First-principles data

- rhombohedral Sc2BiFeO6 (scandium bismuth iron oxide) (R3, no. 146), neutral Fe vacancy defect, relative to the pure elements, supercell of 40 atoms: SCAN (remark: doubtful: it includes the strain energy of another functional's geometry) formation energy 5.78 eV
- RuCuAl4 (R-3m), neutral Ru vacancy, 24-atom cell, from the pure elements: SevenNet-0 (machine-learned potential) formation energy 1.15 eV
- trigonal ordered WS0.5Se1.5 (P3m1, no. 156), neutral W vacancy defect (next to 3 S and 3 Se), relative to the pure elements, supercell of 24 atoms: PBE+D3(BJ) formation energy 5.33 eV
- rhombohedral BiTlSeTe (R3m, no. 160), neutral Bi vacancy defect, relative to the pure elements, supercell of 28 atoms: DFT (LDA) (remark: doubtful) formation energy 2.29 eV
- trigonal Al3AsSb2 (P3m1, no. 156), neutral Al-on-Sb antisite defect (site 1 of 4), relative to the pure elements, supercell of 48 atoms: PBEsol+D3(BJ) (remark: doubtful: it includes the strain energy of another functional's geometry) formation energy 2.25 eV
- trigonal GeSi5 (P-3m1, no. 164), neutral Ge-on-Si antisite defect (site 1 of 5), Ge-rich limit, 48-atom supercell: PBE+D2 (remark: doubtful: it includes the strain energy of another functional's geometry) formation energy 0.02 eV
- trigonal Al2NP (P3m1, no. 156), neutral O interstitial, (0001) biaxial strain ε = -2% (indexed on the ordered crystal's axes), 36 atoms per cell, elemental reference states: DFT-PBEsol (remark: doubtful) formation energy -2.01 eV
- tetragonal SrAu2O4 (strontium gold oxide) (I41/a, no. 88), neutral Sr vacancy defect, relative to the pure elements, supercell of 28 atoms: MACE-MPA-0 (machine-learned potential) formation energy 8.46 eV
- rhombohedral Al2S3 (aluminum sulfide) (R-3c, no. 167), neutral Al vacancy defect, S-rich limit, 30-atom supercell: DFT (LDA) (remark: doubtful: it includes the strain energy of another functional's geometry) formation energy 3.15 eV
- rhombohedral graphite (C), neutral O interstitial, relative to the pure elements, supercell of 32 atoms: rev-vdW-DF2 formation energy 2.21 eV
- tetragonal AgCoAl intermetallic (I4mm, no. 107), neutral Ag vacancy defect, relative to the pure elements, supercell of 27 atoms: DFT-PBEsol formation energy 1.32 eV
- spinel Ga2MgO4, neutral Mg-on-Ga antisite defect, relative to the pure elements, supercell of 28 atoms: SevenNet-l3i5+D3(BJ) (machine-learned potential) formation energy -0.06 eV
- cubic In2Ge2O7 (Fd-3m, no. 227), neutral In vacancy defect, relative to the pure elements, supercell of 44 atoms: r²SCAN+rVV10 (remark: doubtful: it includes the strain energy of another functional's geometry) formation energy 9.18 eV
- half-Heusler NiScSb, neutral Sc vacancy defect, relative to the pure elements, supercell of 24 atoms: SevenNet-l3i5 (machine-learned potential) formation energy 3.70 eV
- tetragonal Pt2ZnAg intermetallic (P4/mmm, no. 123), neutral Zn-on-Pt antisite defect, relative to the pure elements, supercell of 32 atoms: DFT-PBEsol formation energy -0.55 eV
- SnSi3 (P-4m2), neutral Sn-on-Si antisite (next to 4 Si), 32-atom cell, Sn-rich: DFT-PBE (remark: doubtful: it includes the strain energy of another functional's geometry) formation energy 0.64 eV
- In2Ga2AlP5 (Cm), neutral P-on-Ga antisite (site 1 of 2), 30-atom cell, from the pure elements: DFT-PBEsol (remark: doubtful) formation energy 2.52 eV
- monoclinic Si5C3Ge2 (Cm, no. 8), neutral Ge self-interstitial, relative to the pure elements, supercell of 30 atoms: PET-OMat-S (machine-learned potential) formation energy 5.03 eV
- tetragonal CaZnBiF (calcium zinc bismuth fluoride) (P4/nmm, no. 129), neutral H interstitial, relative to the pure elements, supercell of 32 atoms: DFT-PBEsol formation energy 0.55 eV
- monoclinic InGa2P3 (indium gallium phosphide) (P21, no. 4), neutral In vacancy defect, relative to the pure elements, supercell of 24 atoms: DFT (r2SCAN) formation energy 4.32 eV
- orthorhombic PbGeO4 (Pmn21, no. 31), neutral Ge-on-Pb antisite defect, relative to the pure elements, supercell of 24 atoms: DFT (LDA) formation energy -2.47 eV
- TiCuAl (P3m1), neutral Ti vacancy, 27-atom cell, from the pure elements: DFT (LDA) (remark: doubtful: it includes the strain energy of another functional's geometry) formation energy 2.24 eV
- rhombohedral TaTiSi2 (tantalum titanium silicide) (R-3m, no. 166), neutral Si vacancy defect, relative to the pure elements, supercell of 28 atoms: DFT-PBEsol formation energy 1.60 eV
- tetragonal ordered In0.5Ga0.5Te (P4/mmm, no. 123), neutral In vacancy defect, relative to the pure elements, supercell of 32 atoms: DFT-PBEsol (remark: doubtful: it includes the strain energy of another functional's geometry) formation energy 0.75 eV
- tetragonal ordered ZnS0.5Se0.5 (P-4m2, no. 115), neutral Se vacancy defect, in-plane strain: -1% biaxial, plane: (001), cell size: 32 atoms, μi = μi(pure element): DFT-PBE formation energy 3.26 eV
- monoclinic Y2Hf2O7 (yttrium hafnium oxide) (C2/m, no. 12), neutral Hf vacancy defect, relative to the pure elements, supercell of 33 atoms: DFT (r2SCAN) (remark: doubtful: it includes the strain energy of another functional's geometry) formation energy 17.75 eV
- rhombohedral ordered Sn0.2Si0.8C (R3m, no. 160), neutral Sn-on-Si antisite defect (site 1 of 4), relative to the pure elements, supercell of 40 atoms: rev-vdW-DF2 (remark: doubtful: it includes the strain energy of another functional's geometry) formation energy 3.02 eV
- GeSb2SeTe3, neutral Se vacancy defect in a sheet, relative to the pure elements, supercell of 28 atoms: PET-MAD-S 1.6 (machine-learned potential) formation energy 1.47 eV
- tetragonal Ge2SiN4 (I-42d, no. 122), neutral N vacancy defect, relative to the pure elements, supercell of 28 atoms: DFT-PBEsol formation energy 3.45 eV
- beta-Si3N4, neutral Si vacancy defect, Si-rich limit, 28-atom supercell: MACE-MPA-0 (machine-learned potential) formation energy 11.61 eV
- zinc blende Si0.5Ge0.5, neutral Si-on-Ge antisite defect, Si-rich limit, 32-atom supercell: PET-MAD-S 1.6 (machine-learned potential) formation energy -0.02 eV
- trigonal Nb2CN (P-3m1, no. 164), neutral Nb vacancy defect, relative to the pure elements, supercell of 36 atoms: PET-OMAD-S (machine-learned potential) formation energy 4.42 eV